1. amorphous Ga-Zn oxide (Ga:Zn = 2:1), Ga atom (bonded to 4 O at 1.80 to 1.88 Å), defect-free, quenched sample 7: LAK on r2SCAN geometries (remark: such values missed their lab check; a learned potential made the glass) ⁷¹Ga quadrupole coupling C_Q (eQV_zz/h) -9.6 MHz
2. a-In-Ga-O (cation ratio In:Ga = 1:2), Ga atom (neighbours O at 1.86, 1.93, 2.05 and 2.11 Å; H at 1.56 Å; nearest metal Ga at 3.02 Å; 1.56 Å from the defect) at an O vacancy holding one H (charge -1; as H on metal; the missing O was bonded to 1 In and 2 Ga; nearest metals Ga at 1.6 Å, In at 1.7 Å, Ga at 2.1 Å, Ga at 3.2 Å and Ga at 3.8 Å): HSE06 on r2SCAN geometries (remark: such values missed their lab check; a learned potential made the glass; metals trap two of the electrons, and in HSE06 such forms are almost never as stable as charge +1) ⁷¹Ga quadrupole coupling C_Q (eQV_zz/h) -34.0 MHz, quadrupolar asymmetry 0.14